Computed values

* MgCrO4 (C2/m): r2SCAN+rVV10 formation energy -2.29 eV/atom [experiment: MgCrO4 (phase not stated): formation enthalpy = -318.3 kcal/mol]
* CaCuBi (P63/mmc): the RPA on formation and cohesion (on r2SCAN's orbitals) ΔE_f^RPA -0.58 eV/atom, RPA cohesive energy 3.02 eV/atom
* orthorhombic CrFeCo₂ (Ama2): DFT (r2SCAN) net magnetization 0.54 μ_B/atom
* triclinic PbSbF₇ (P1̄), metal: Li: DFT (r2SCAN) reduction limit V_red (vs. Li) 3.79 V, Q_red (first step, Li uptake) 39 mAh/g
* hexagonal Ba₃DyRu₂O₉(101̄1) surface (P6₃/mmc): DFT (r2SCAN) ΔE_ads(H₂O) at a metal/metalloid cation site -1.56 eV, ΔE_ads(NH₃) at a metal/metalloid cation site -1.38 eV, adsorption energy difference (H₂O minus NH₃) at a metal or metalloid cation site -0.18 eV
* PrNiRhAs2 (P4/nmm), (111) surface: DFT (r2SCAN) electron work function 4.12 eV
* monoclinic V₂Mo₃O₁₂ (P2₁/c): r2SCAN+rVV10 atomic volume 15.8 Å³ per atom
* cubic TaSeCl (F4̄3m): vdW-DF-cx formation energy -1.00 eV/atom
* rhombohedral V₃Pd₂C₂ (R3̄m): DFT (r2SCAN) atomic volume 11.5 Å³ per atom
* tetragonal LiMg₁₄InSeS₁₅ (P4mm): hybrid DFT (HSE06) formation energy -1.49 eV/atom
* tetragonal LaMgNTe (P4/nmm): r2SCAN+rVV10 formation energy -1.12 eV/atom
* orthorhombic Hf(CN₂)Cl₂ (Cmmm): DFT (r2SCAN) formation energy -1.14 eV/atom
* Ca4AgTe5 (I4/m): DFT (r2SCAN) calculated E_gap 0.00 eV
* trigonal Y₂MgHfTe₆ (P3̄1m): r2SCAN+rVV10 atomic volume 31.6 Å³ per atom
* stishovite (SiO2) (P42/mnm), interstitial Li: r2SCAN, against HSE06's band edges E_C − E_D 1.41 eV, deepest defect level measured from the nearest band edge 1.41 eV
* triclinic ZnNiIn₄Al₄F₃₀ (P1̄): r2SCAN+rVV10 atomic volume 11.7 Å³ per atom
* orthorhombic Mg₂₂SnTe₂₄(100) surface (Amm2): r2SCAN+rVV10 E_surf 0.41 J/m^2
* tetragonal LaV₂CP₂ (P4/mmm): DFT (r2SCAN) rigidity modulus 114 GPa, Young's modulus 273 GPa
* monoclinic Pb₈Ti₁₅TcO₃₉N (Cm): DFT (r2SCAN) electronic contribution to the dielectric constant from r2SCAN 5.00
* orthorhombic cupric chromate (Pnma): r2SCAN+rVV10 density 4.23 g/cm^3, ΔE vs. competing phases -60 meV atom⁻¹, atomization energy per atom 4.69 eV/atom
* orthorhombic CaZr₂O₅ (Cmcm): DFT (r2SCAN) atomic volume 14.8 Å³ per atom
* monoclinic CsCuTeS₇ (P2₁): r2SCAN+rVV10 formation energy -0.26 eV/atom
* chalcopyrite CuBS₂(110) surface: RPBE H adsorption energy (RPBE) 0.34 eV
* Ti10GaSb6 (P-31m), (11-20) surface: DFT (r2SCAN) electron work function 4.31 eV
* K2Nb6P3S6 (P-62m): DFT (r2SCAN) bulk modulus B 83 GPa
* monoclinic La₂NiGaO₆ (P2₁/c): r2SCAN+U calculated E_gap 0.07 eV
* rhombohedral (NH₄)₆Tl₃Mg₈RuF₂₇ (R3̄): hybrid DFT (HSE06) formation energy -1.98 eV/atom
* triclinic Lu₇GeNb₇WO₃₂ (P1): DFT (r2SCAN) formation energy -3.22 eV/atom
* tetragonal Cr₂SnO₆(110) surface (P4₂/mnm): DFT (r2SCAN) electron work function 6.34 eV
* hexagonal PaNiAs (P6̄m2): DFT (r2SCAN) rigidity modulus 67 GPa, Young's modulus 176 GPa
* rhombohedral SrSnF₆ (R3̄): DFT (r2SCAN) formation energy -3.32 eV/atom
* rhombohedral TlDyS₂(0001) surface (R3̄m), another cut: r2SCAN+rVV10 (remark: may be polar) E_surf 0.94 J/m^2